Computed values

| crystal | space group | method | remark | heat of formation [eV/atom] |
|---|---|---|---|---|
| AlIn3P4 | Cm, no. 8 | DFT-r2SCAN | doubtful | -0.44 |